First-principles data

* TiSi in Pnma, lanthanum diffusion via vacancies, substituting for Si, with an Si vacancy partner, cell setting b < c < a: optB86b-vdW on r²SCAN geometries (remark: the same calculation in r2SCAN missed its lab check) activation energy of diffusion at a fixed vacancy concentration 0.80 eV
* Ti2AlC in P6_3/mmc, vanadium diffusion via vacancies, begun from V on an Al site and an Al vacancy, lowest pair configuration with V relocated to an Ti site: optB86b-vdW on r²SCAN geometries (remark: the same calculation in r2SCAN missed its lab check; an upper bound) activation energy of diffusion at a fixed vacancy concentration 0.82 eV
* Mo3Al in Pm-3n, W migration by the vacancy mechanism, on Mo's site, paired with a vacancy of Mo: r²SCAN (remark: this method missed its lab check) activation energy of diffusion at a fixed vacancy concentration 3.53 eV
* NbAl3 in I4/mmm, bismuth diffusion via vacancies, occupying the Al lattice site, associated with a missing Al atom: PBEsol on r²SCAN geometries (remark: the same calculation in r2SCAN missed its lab check) activation energy of diffusion at a fixed vacancy concentration 0.21 eV
* Nb4N3 in I4/mmm, Re migration by the vacancy mechanism, on Nb's site, paired with a vacancy of Nb: optB86b-vdW on r²SCAN geometries (remark: the same calculation in r2SCAN missed its lab check) activation energy of diffusion at a fixed vacancy concentration 3.42 eV
* RuTi in Pm-3m, Sc migration by the vacancy mechanism, starting from Sc on Ru's site and a vacancy of Ru, whose lowest pair has Sc moved to Ti's site: r²SCAN (remark: this method missed its lab check; a structure wasn't relaxed in its final electronic state; may not be converged with the cell's size; an upper bound) activation energy of diffusion at a fixed vacancy concentration 3.73 eV
* Ti2N in P4_2/mnm, antimony diffusion via vacancies, occupying the Ti lattice site, associated with a missing Ti atom: optB86b-vdW on r²SCAN geometries (remark: the same calculation in r2SCAN missed its lab check; may not be converged with the cell's size) activation energy of diffusion at a fixed vacancy concentration 0.24 eV
* TiC in Fm-3m, cadmium diffusion via vacancies, occupying the Ti lattice site, associated with a missing Ti atom: r²SCAN (remark: this method missed its lab check; a lower path may be missing) activation energy of diffusion at a fixed vacancy concentration 2.01 eV
* Pd2Si in P-62m, yttrium diffusion via vacancies, occupying the Pd lattice site, associated with a missing Pd atom: PBEsol on r²SCAN geometries (remark: the same calculation in r2SCAN missed its lab check) activation energy of diffusion at a fixed vacancy concentration 1.20 eV
* PtAl2 in Fm-3m, bismuth diffusion via vacancies, occupying the Al lattice site, associated with a missing Al atom: optB86b-vdW on r²SCAN geometries (remark: the same calculation in r2SCAN missed its lab check) activation energy of diffusion at a fixed vacancy concentration 0.45 eV
* NbN in P-6m2, nickel diffusion via vacancies, occupying the Nb lattice site, associated with a missing Nb atom: r²SCAN (remark: this method missed its lab check) activation energy of diffusion at a fixed vacancy concentration 1.83 eV
* IrO2 in P4_2/mnm, bismuth diffusion via vacancies, occupying the Ir lattice site, associated with a missing Ir atom: r²SCAN (remark: this method missed its lab check) activation energy of diffusion at a fixed vacancy concentration 4.53 eV
* Ta2C in P-3m1, gallium diffusion via vacancies, occupying the Ta lattice site, associated with a missing Ta atom: r²SCAN (remark: this method missed its lab check) activation energy of diffusion at a fixed vacancy concentration 2.90 eV
* AuAl2 in Fm-3m, Ge migration by the vacancy mechanism, on Al's site, paired with a vacancy of Al: r²SCAN (remark: this method missed its lab check) activation energy of diffusion at a fixed vacancy concentration 0.89 eV
* Ti5Si3 in P63/mcm, Ge migration by the vacancy mechanism, starting from Ge on Ti's site and a vacancy of Ti, whose lowest pair has Ge moved to Si's site: RPBE on r²SCAN geometries (remark: the same calculation in r2SCAN missed its lab check; an upper bound) activation energy of diffusion at a fixed vacancy concentration 1.98 eV
* Mo3Si in Pm-3n, Na migration by the vacancy mechanism, on Mo's site, paired with a vacancy of Mo: PBEsol on r²SCAN geometries (remark: the same calculation in r2SCAN missed its lab check) activation energy of diffusion at a fixed vacancy concentration 2.49 eV